PBEsol gives ordered GaP0.5As0.5 [R3m] a lattice constant a of 3.924 Å and a lattice constant c of 38.41 Å.
PBEsol predicts that the hcp aluminium (0001) surface [P63/mmc] (11.7 Å thick) has a calculated band gap of 0.00 eV. Experiment gives bulk Al (Fm-3m) a band gap of 0 eV (a metal, no gap).